Simulation summary

At the HSE06 on r2SCAN geometries level, an O atom (bonded to 1 In and 2 Ga at 1.84 to 2.24 Å) in a-InGaZnO₄ model prepared by cooling at 3 K/ps (defect-free, melt-quenched sample 3) (remark: such values missed their lab check; a learned potential made the glass) shows a ¹⁷O quadrupole coupling constant (C_Q) of 4.43 MHz.
At the LAK on r2SCAN geometries level, an O atom (bonded to 3 In and 1 Ga at 2.00 to 2.29 Å) in amorphous In-Ga-Zn oxide (In:Ga:Zn = 2:1:1) (defect-free, quenched sample 6) (remark: such values missed their lab check; a learned potential made the glass) shows a ¹⁷O quadrupole coupling constant (C_Q) of 1.28 MHz.